First-principles data

We ran DFT-HSE06 on VGaF6 in R-3 (+1.5% biaxial strain in the (0001) plane) and found that its cell length a is 5.255 Å, its unit-cell parameter c is 13.15 Å, its D_calc is 3.718 g/cm3, its mean nearest-neighbour (NN) spacing is 1.898 Å, its shortest bond length from F to its first coordination sphere is 1.892 Å and its longest F–X distance (X = first-shell neighbor) is 1.940 Å. We ran DFT-r2SCAN on ordered Si0.5Ge0.25Sn0.25 in #42 (pressure: 3 GPa) and found that its cell length a is 4.004 Å, its unit cell dimension b is 9.542 Å, its unit-cell parameter c is 10.21 Å, its D_calc is 4.216 g/cm3, its mean nearest-neighbour (NN) spacing is 2.414 Å and its shortest bond length from Sn to its first coordination sphere is 2.557 Å.